First-principles data

Compound & System & Theory & Remark & Harmonic wavenumber (intensity-weighted mean) [cm-1] & Harmonic wavenumber with D in place of H [cm-1] \\
\hline
α-cristobalite SiO$_2$(101) with a single-silanol density of 4.9 nm⁻² & band of the bend of CH bonded to two C and Ru (mixed with the Si-O stretch of OH bonded to Ru and Si; the 5th highest in wavenumber of 5 such; 6 modes per cell) at the reacting site after the step O-H* + RuCp2 → O-Ru(C5H5)* + CpH, simulation cell of 1.6 nm² & r²SCAN+rVV10 & such values missed their lab check in r2SCAN+rVV10; the product may have lower forms & 844 & 655 \\